Computed values

HSE gives Lu_Ba (8-fold site) in Ba2TiO4 (No. 14) (sublattice concentration 1/8) a mean distance between the dopant and its 8 nearest neighbours of 2.429 Å and an atomic volume change ΔΩ/Ω0 of -6.036 %. r²SCAN gives Sc substituting for La in La2CuO4 (Cmce) (1 in 8) (remark: doubtful: the result may have an error that comes from the set-up or the analysis) a mean distance between the dopant and its 8 nearest neighbours of 2.382 Å. r²SCAN gives Lu_Sr in tetragonal SrHfO3 (sublattice concentration 1/6) (remark: doubtful: the cell's symmetry or starting geometry may have kept it from a lower structure) a mean distance between the dopant and its 8 nearest neighbours of 2.588 Å. r²SCAN gives Ag_Pd in ScPd (No. 221) (12.5% Ag substitution) (remark: doubtful: the k-mesh, or the interpolation on it, may be too coarse) a mean distance between the dopant and its 8 nearest neighbours of 2.890 Å. r²SCAN gives Mg_Sc (site 2 of 3) in Sc5PtAu4 (No. 123) (sublattice concentration 1/20) a mean distance between the dopant and its 8 nearest neighbours of 2.966 Å and an atomic volume change ΔΩ/Ω0 of -0.383 %. r²SCAN gives In_Ga in La6AuGa (No. 12) (sublattice concentration 1/4) a mean distance between the dopant and its 8 nearest neighbours of 3.354 Å. GGA-PBEsol gives Re_Si in Co2FeSi (No. 225) (sublattice concentration 1/8) a mean distance between the dopant and its 8 nearest neighbours of 2.518 Å and an atomic volume change ΔΩ/Ω0 of 0.614 %. r²SCAN predicts that Ni_Cr in Zr2CrZn (No. 123) (sublattice concentration 1/8) (remark: doubtful: the cells may be in different spin or electronic states, so their differences needn't come from the stated change) has a mean distance between the dopant and its 8 nearest neighbours of 2.817 Å.